Calculated properties

Ti1 Zn3 Zr2 (#123) / AM05 / electronic density of states near the Fermi level (within about 0.2 eV): 0.352 states/eV per atom
Ca2 Pt4 Si3 Ta1 (#115) / MS-B86bl / electronic density of states near the Fermi level (within about 0.2 eV): 0.651 states/eV per atom
Cl6 Ir1 K1 Li1 (#149) / GGA-PBEsol / electronic density of states near the Fermi level (within about 0.2 eV): 0.759 states/eV per atom / spin polarisation near the Fermi level: -69.84 % / maximum site-projected spin moment: 0.548 μ_B
Ru7Pt (P-6m2) / r²SCAN / electronic density of states near the Fermi level (within about 0.2 eV): 0.835 states/eV per atom
WSi4C5 (R3m) / GGA-PBEsol / electronic density of states near the Fermi level (within about 0.2 eV): 0.197 states/eV per atom
Cu2 Li1 Mg3 (#123) / r²SCAN+D3(BJ) / electronic density of states near the Fermi level (within about 0.2 eV): 0.329 states/eV per atom
Al4 Mn1 Ni2 Ru1 (#123) / HISS / electronic density of states near the Fermi level (within about 0.2 eV): 0.213 states/eV per atom / spin polarisation near the Fermi level: 1.90 % / maximum site-projected spin moment: 3.838 μ_B
Ag6 Au1 (#166), at 10 GPa / LDA (VWN) / electronic density of states near the Fermi level (within about 0.2 eV): 0.268 states/eV per atom
IrCo4Ag (P3m1) / PBEsol+SOC / electronic density of states near the Fermi level (within about 0.2 eV): 0.849 states/eV per atom / maximum site-projected spin moment: 1.689 μ_B / maximum on-site orbital magnetic moment (absolute value): 0.101 μ_B
Sb (Im-3m), at 1 GPa / HSE / electronic density of states near the Fermi level (within about 0.2 eV): 0.519 states/eV per atom / Fermi-surface average of v_F: 16.85 10⁵ m/s
Bi1 La1 Sb1 Y1 (#160) / WC / electronic density of states near the Fermi level (within about 0.2 eV): 0.158 states/eV per atom / Fermi-surface average of v_F: 5.704 10⁵ m/s
C1 Mo2 N4 Ta3 (#156) / HSE / electronic density of states near the Fermi level (within about 0.2 eV): 0.168 states/eV per atom / polycrystalline shear modulus in the Voigt-Reuss-Hill approximation: 252.2 GPa / Hill-averaged Young's modulus: 618.0 GPa / C11: 695.3 GPa / C12: 203.9 GPa / C13: 178.2 GPa
GeC (P3m1), -3% biaxial strain in the (0001) plane / r²SCAN / electronic density of states near the Fermi level (within about 0.2 eV): 0.172 states/eV per atom
Al8 W1 (#139) / PBEsol+SOC / electronic density of states near the Fermi level (within about 0.2 eV): 0.476 states/eV per atom
Eu1 Hg1 Pb1 (#186) / HSE / electronic density of states near the Fermi level (within about 0.2 eV): 0.107 states/eV per atom / spin polarisation near the Fermi level: 47.76 % / maximum site-projected spin moment: 7.000 μ_B
Ag2Cu4Pt (Imm2), +1.2% uniaxial strain along [100] / GGA-PBEsol / electronic density of states near the Fermi level (within about 0.2 eV): 0.320 states/eV per atom / strain energy: 0.635 meV atom⁻¹ / axial stress under uniaxial loading (tensile positive): 1.323 GPa